Calculated properties

DFT-PBE gives the (010) surface of In4GaSb5 (space group Cm) (7.0 Å film) a surface energy of 0.38 J m⁻².
DFT-PBE predicts that TiNbC (11-20) (space group P3m1, No. 156) (film thickness 7.7 Å) has a surface energy of 2.72 J m⁻².